We ran r2SCAN+U on NaCoRhF6 (P312) and found that its total magnetic moment per atom is 0.33 Bohr magnetons per atom.
When SiBiP (Pc) is calculated with r2SCAN+rVV10, the V_zz(P) is -4.21 ×10²¹ V/m² and the EFG asymmetry parameter η at the P site is 0.09.
When BeCdSn2P4 (I-4) is calculated with r2SCAN meta-GGA, the bulk elastic modulus is 72 GPa.
We ran r2SCAN meta-GGA on Pd5Pt2Cu5 (C2/m) and found that its L* is 83, its CIELAB a* is 1, its CIELAB b* is 4 and its C*_ab is 5.